DFT results

Compound	Space group	Method	E_g (r2SCAN, no SOC) [eV]
C12H12N2O3S	No. 2	r2SCAN	1.55
K2 Li1 O4 Pa1	No. 10	r2SCAN	3.39
C8H14ClN3O4S	P21	r2SCAN	3.23
O3 Rh1 Y1	No. 62	r2SCAN	1.20